First-principles data

compound & space group & system & method & remark & result \\
\hline
anatase (TiO₂) & - & N incorporated on the O sublattice (NO), charge 0, spin 1/2, about C2v symmetry, nucleus: O with 3 Ti at 1.92 to 2.00 Å, 2.52 Å from the atom with the most spin, mean of 2 alike & HSE06 & this charge is never the stable one & ¹⁷O A-tensor eigenvalue of smallest magnitude -0.36 MHz; ¹⁷O principal hyperfine coupling constant (middle by magnitude) 1.40 MHz; largest-magnitude principal value of the ¹⁷O hyperfine tensor -6.18 MHz; core-polarisation term of the isotropic ¹⁷O HFCC 2.15 MHz \\
cubic BN & - & P incorporated on the B sublattice (PB), neutral, defect concentration 1 × 10²⁰ cm⁻³ & r2SCAN + T-matrix and Boltzmann transport & this method missed its lab check & lattice contribution to the thermal conductivity at 200 K 707 W/m·K; lattice contribution to the thermal conductivity at 400 K 295 W/m·K; lattice contribution to the thermal conductivity at 600 K 240 W/m·K \\
amorphous indium gallium zinc oxide with an atomic ratio of In:Ga:Zn = 3:1:1 & - & Zn atom (bonded to 5 O; to 4 O without the defect; 3.68 Å from the defect) at an O vacancy holding one H (charge -1; as H on metal; the missing O was bonded to 2 In and 1 Zn; nearest metals In at 1.6 Å, In at 2.1 Å, In at 2.2 Å, Zn at 2.6 Å and Zn at 3.1 Å) & LAK on r2SCAN geometries & such values missed their lab check; a learned potential made the glass; it may ionize in a larger cell; metals trap two of the electrons, and in HSE06 such forms are almost never as stable as charge +1 & electric quadrupole interaction constant C_Q(⁶⁷Zn) -15.7 MHz \\
RuAl (CsCl structure) Σ3 (112)[11̄0] STGB containing Mn substituted for Ru & - & solute concentration per unit boundary area: 1.15 nm⁻² & r2SCAN + Landauer transport & this method missed its lab check on pure metals' clean boundaries; what a magnetic solute adds depends strongly on the functional; may not be converged & added area-specific resistance vs. the undoped boundary 0.176 fΩ m²; resistance-area product 0.831 fΩ m²; average reflection probability R 53.1 %; Landauer G/A 0.6390 ×10¹⁵ S/m² \\
HF₂⁻-mediated Ge–Sn bond scission in the GeSn model cluster Ge(OH)₃-SnH₃ in water & - & plus 3 explicit H2O, etchant conc. 1 M, proceeding associatively & ωB97M-V/SMD//B3LYP-D4 & this method missed its lab check & maximum Gibbs energy rise from the reactants or any minimum to a later transition state at 25 °C 109.8 kJ/mol; log10 of the pseudo-first-order Eyring rate constant per bond in s⁻¹ at 25 °C and 1 mol/L etchant -6.4; Eyring log(k_2/M⁻¹ s⁻¹) per bond at 25 °C and infinite dilution -6.4 \\
a-HfO₂ (6.7 OH/nm²) & - & reaction MoO2Cl2 → MoO2Cl* + Cl* at a full inhibitor layer of acetylacetone (enol) (bound by Hacac + OH* → C5H7O2* + H2O; 3.3 per nm²), 1.19 nm² supercell, gas pressure 10 Pa & transition-state theory on r2SCAN+rVV10 & not checked against measurements; from a constrained structure, not a true saddle; one patch of a glass that a learned potential made; the top may be a constrained point on the way into the layer; with estimated vibrations & base-10 logarithm of the Arrhenius A factor for reaction from the adsorbed precursor state in s⁻¹ at 400 °C 11.7; common logarithm of the forward reaction rate coefficient (per second, from the adsorbed state) at 400 °C 6.2 \\
bare Ru(0001) slab & - & bis(ethylcyclopentadienyl)ruthenium adsorbed on a full inhibitor layer of 2,2,6,6-tetramethyl-3,5-heptanedione (enol) (bound by Hthd → C11H19O2* + ½ H2; 1.9 per nm²), cell footprint 1.57 nm² & transition-state theory on r2SCAN+rVV10 & not checked against measurements; with estimated vibrations & lg(k_des/s⁻¹), molecular desorption, T = 150 °C 11.8 \\
amorphous In-Ga-Zn oxide (In:Ga:Zn = 1:2:1) & - & O atom (bonded to 3 Ga; 3.52 Å from the defect) at an O vacancy (charge 0; the missing O was bonded to 1 In, 2 Ga and 1 Zn; nearest metals Ga at 1.6 Å, In at 1.7 Å, Ga at 2.1 Å, Zn at 2.5 Å and Zn at 3.6 Å) & r2SCAN & not checked against measurements; a learned potential made the glass; with the core hole its sign may differ & O 1s XPS binding energy shift (initial-state approximation) referenced to the mean of all O sites in the defect-free film 0.17 eV; change in the atom's initial-state O 1s binding energy on introducing the defect 0.30 eV \\
homogeneous gas reaction Zn(CH₃)₂ + SiF₂ → Zn(SiF₂CH₃)(CH₃) (bond insertion) & - & - & ωB97X-D3(BJ) & - & interatomic distance of the former Zn–C bond in the product 3.66 Å; Zn-C Mayer BO (cleaved bond, product) 0.00; d(Zn–Si) of the new bond in the product 2.37 Å; Mayer bond order (MBO) of the newly formed Zn–Si bond in the product 0.89; d(Si–C) of the new bond in the product 1.86 Å; Mayer bond order (MBO) of the newly formed Si–C bond in the product 1.12 \\
germanium-doped ZrO₂, antipolar orthorhombic phase (Pbca), dopant concentration 6.25% of cation sites & - & lattice-matched to the polar phase's (111) plane under -3% biaxial strain, own minimum-energy orientation, cation disorder from a single Zr₃₀Ge₂O₆₄ SQS & r2SCAN & not checked against measurements & shortest pseudocubic lattice parameter 4.988 Å; length of the middle pseudocubic axis 5.035 Å; longest pseudocubic lattice constant 5.213 Å \\
amorphous In-Ga oxide (In:Ga = 1:1) & - & Ga atom (neighbours O at 1.79, 1.85 and 1.86 Å; nearest metal In at 2.93 Å; 1.66 Å from the defect) with the most spin in its sphere at an O vacancy (charge +1; the missing O was bonded to 2 In and 1 Ga; nearest metals Ga at 1.7 Å, In at 1.9 Å, In at 2.7 Å, Ga at 3.1 Å and Ga at 3.3 Å) & HSE06 on r2SCAN geometries & a learned potential made the glass; this form is never the stable one in HSE06 & s-projected atomic spin population (PAW sphere) 0.063 electrons; p spin population ρ_p inside the atom's PAW sphere 0.092 electrons; d contribution to the atomic spin moment inside the PAW sphere 0.013 electrons \\
amorphous In-Ga-Zn oxide (In:Ga:Zn = 2:1:1) & - & In atom (bonded to 5 O at 2.07 to 2.32 Å) (the lower in coupling of 2 such), defect-free, quenched sample 7 & LAK on r2SCAN geometries & such values missed their lab check, which had only other elements; a learned potential made the glass; the sign means little, as η is near 1 & ¹¹⁵In quadrupolar coupling constant C_Q -168 MHz \\
Y on Hf's site near the interface of monoclinic HfO2(001) on amorphous SiO2 & - & 0.9 Å into the monoclinic HfO2 from interface 2, at a site bonded to 7 O, Fermi level at the VBM of monoclinic HfO2, against hcp Y and hcp Hf & HSE06 & one site in one model; a hybrid's energy for a metal is a doubtful reference; not checked against measurements & formation energy of the defect with charge q = +1 0.87 eV; formation energy of the defect with charge q = 0 2.41 eV; formation energy of the defect with charge q = -1 3.86 eV \\
[NiCl₃(OH)(H₂O)]²⁻ dianion in the aqueous phase & - & distorted trigonal bipyramidal, triplet & ωB97M-V/SMD//B3LYP-D4 with no outer waters & a species may have a lower form & lowest Ni–Cl Wiberg bond index 0.22; maximum Ni–Cl bond order (Wiberg) 0.27; Ni–hydroxido Wiberg BO 0.30; Ni–O(water) Wiberg bond order 0.10 \\
anatase TiO2 with 2 Lu for Ti and 1 O vacancy in 12 formula units & - & lowest arrangement found, stress-free, space group P1, the ideal anatase cell's axes a ≤ b, single domain at 0 K and fixed strain & LDA & the same calculation in r2SCAN+rVV10 missed its lab check & dielectric constant along a between fields of ±1 MV/cm 42.3; a-axis polarisation induced by a field of 1 MV/cm in the less polarisable sense 3.50 μC/cm²; a-axis stored energy density U at 1 MV/cm for the stiffer polarity 1.72 J/cm³; P_ind at 1 MV/cm along the more polarizable of +a and −a 3.82 μC/cm²; energy storage density at 1 MV/cm along the a axis, in the softer sense 1.92 J/cm³ \\
amorphous indium gallium zinc oxide with an atomic ratio of In:Ga:Zn = 4:1:1 & - & O atom (bonded to 2 In and 1 Ga at 1.80 to 2.23 Å), defect-free, melt-quenched sample 1 & r2SCAN with semicore states & such values missed their lab check; a learned potential made the glass & C_Q(¹⁷O) 4.63 MHz \\
FeSi-type RuSi & P213 & interstitial Cu, in the growth that favours it most, with chemical potentials relative to the elements of 0 eV for Cu & r2SCAN with HSE06 band edges & an unsure finite-size correction; a lower state may be missing; not checked against measurements & defect formation energy at the valence band maximum (q = +1) 3.12 eV; defect formation energy at the valence band maximum (q = 0) 3.61 eV; ΔH_f (E_F = E_VBM + E_g/2) 3.49 eV \\
surface reaction OSiO_ads → SiO_ads + O_ads on single-crystal Mo(321) & - & - & RPBE//rev-vdW-DF2 & not checked against measurements & reaction energy at infinite separation of the adsorbed species -0.83 eV \\
gas-phase reaction As(NiPr2)3 → As(NHiPr)(NiPr2)2 + propene & - & - & PBE0-D3(BJ) & not checked against measurements & 298 K reaction enthalpy 50.4 kJ/mol; entropy of reaction at 298 K and 1 bar 211 J/(mol K) \\
pseudomorphic Ni overlayer on Pt(100) & - & 2 ML thick & r2SCAN+rVV10 & the program warned about an electronic state & work function 4.66 eV; nearest-neighbour distance between first-layer atoms and substrate Pt atoms 2.61 Å; Bader charge per atom in the first layer 0.21 e; absolute value of the Hirshfeld-projected spin moment per atom, top layer 0.91 μ_B; d-band center of the topmost atomic layer (E_F = 0) -1.55 eV \\
wurtzite GaN & - & Ga vacancy (VGa), charge 0, spin 3/2, about C3v symmetry, nucleus: Ga with 4 N at 1.94 to 1.95 Å, 4.41 Å from the atom with the most spin, mean of 6 alike & PBEsol on HSE06 geometries & the isotropic part lacks core polarization & isotropic hyperfine parameter a(⁶⁹Ga) -2.60 MHz; axial hyperfine coupling constant b of ⁶⁹Ga (with A∥ = a + 2b) 0.28 MHz \\
zinc-blende Si₀.₅Ge₀.₅ & #216 & Co incorporated on the Si sublattice (CoSi), chemically ordered alloy, total spin moment of 2 μ_B in the -1 charge state and 3 μ_B in the -2 charge state & r2SCAN & such values missed their lab check & spectral width of the emission at T = 0 K (e⁻ capture, initial q = -1) 0.08 eV; photoluminescence linewidth at 0 K for recombination of a valence-band hole with the defect in charge state -2 0.05 eV \\
quartz (SiO₂) & #154 & N incorporated on the O sublattice complexed with Sn incorporated on the Si sublattice (NO–SnSi), spin-1/2 center with charge 0 and roughly C1 symmetry & PBEsol on HSE06 geometries & - & integrated spin density summed over all N sites 0.86 electrons; integrated spin density summed over all O sites 0.13 electrons; integrated spin density summed over all Si sites 0.01 electrons; integrated spin density summed over all Sn sites 0.00 electrons \\
W-site Re in free-standing 2H-WTe₂ single layer & - & - & r2SCAN+rVV10 & such values missed their lab check & charge-state transition level (+/0) referenced to the VBM 0.61 eV; charge-state transition level (+/0) under the CBM 0.57 eV; (+1/0) transition level referenced to vacuum -4.27 eV; charge-state transition level (0/−) referenced to the VBM 1.21 eV; charge-state transition level (0/−) under the CBM -0.03 eV; (0/-1) transition level referenced to vacuum -3.67 eV \\
bixbyite In2O3 & Ia-3 & Pt migration by the interstitial mechanism, path: the lowest for long-range travel, charge +2 & HSE06 & depends on the cell's size; not checked against measurements & migration barrier 1.26 eV; volume of migration, defined as +∂E_m/∂p 8.5 Å3; dE_m/dε for in-plane biaxial strain, (001) plane (ε > 0 in tension, min. over orientations) -142 meV/%; biaxial strain sensitivity of the activation energy for migration, (001) plane, tension positive, signed maximum over orientations -30 meV/%; minimum strain derivative of the migration barrier over orientations, uniaxial stress along [110] (tensile strain positive) -115 meV/%; maximum strain derivative of the migration barrier over orientations, uniaxial stress along [110] (tensile strain positive) 95 meV/% \\
beta-Si₃N₄ & - & As incorporated on the N sublattice (AsN), charge +1, spin 1/2, on the N site with 3 Si at a mean 1.73 Å, about C3h symmetry, nucleus: Si with 4 N at 1.72 to 1.74 Å, 3.98 Å from the atom with the most spin, mean of 6 alike & r2SCAN on HSE06 geometries & this charge is never the stable one & site spin magnetisation (Voronoi-cell integration) 0.000 electrons \\
gas-phase dissociation Rh(hfac)(CO)⁻ → Rh(CO)⁻ + hfac & - & hfac: hexafluoroacetylacetonato & ωB97M-V//ωB97X-D3(BJ) & not checked against measurements & dissociation energy D_0 4.99 eV \\
splitting of a free CrO₂H₂ molecule into neutral CrO₂H and H fragments & - & - & PBE0-D3(BJ)//ωB97X-D3(BJ) & not checked against measurements; the double hybrid and the other functionals disagree & ΔE_diss(0 K) 2.01 eV \\
NH₃-assisted hydrolysis of the Si–O bond in the SiO₂ cluster model Si(OH)F₂-OSiH₃ in aqueous solution & - & 3 additional explicit H₂O, etchant at 1 mol L⁻¹, alternative pathway (associative) rather than the lowest found & ωB97M-V/C-PCM//B3LYP-D4 & this method missed its lab check & maximum Gibbs energy rise from the reactants or any minimum to a later transition state at 25 °C 65.9 kJ/mol \\
neutral Zn atom interacting with a neutral Nb atom in vacuum & - & head-on impact, CM-frame energies, lowest electronic state obtained & scalar-relativistic r2SCAN & not checked against measurements & minimum approach distance at an energy of 1 eV 2.062 Å; minimum approach distance at an energy of 3 eV 1.879 Å; minimum approach distance at an energy of 10 eV 1.612 Å; minimum approach distance at an energy of 30 eV 1.344 Å; minimum approach distance at an energy of 100 eV 1.060 Å; minimum approach distance at an energy of 300 eV 0.822 Å \\
water-induced Ti–N bond breaking at an oxidized titanium nitride surface under aqueous conditions (cluster model: Ti(OH)₃-NHTi(OH)₃) & - & hydrolyzed in pure water, 3 more waters included explicitly & ωB97M-V/C-PCM//B3LYP-D4 & this method missed its lab check; includes the metal's uptake of water; the metal may hold too few waters; forms with a further bridge, which can be much lower, were left out & Gibbs free energy of association of the separated reactants into the reactant complex at 25 °C -24.6 kJ/mol; Gibbs free energy of activation for Ti–N bond cleavage at 25 °C relative to the separated reactants -9.9 kJ/mol; relative free energy of the product complex (PC) at 25 °C, with the sum of the isolated reactants set to zero -54.4 kJ/mol \\
amorphous In-Zn oxide (In:Zn = 1:1) & - & In atom (bonded to 5 O; to 6 O without the defect; 2.06 Å from the defect) at an O vacancy (charge 0; the missing O was bonded to 2 In and 1 Zn; nearest metals Zn at 1.7 Å, In at 1.7 Å, In at 2.1 Å, In at 3.2 Å and In at 3.4 Å) & r2SCAN & such values missed their lab check, which had only other elements; a learned potential made the glass & ¹¹⁵In quadrupolar coupling constant C_Q -254 MHz; EFG tensor asymmetry 0.63 \\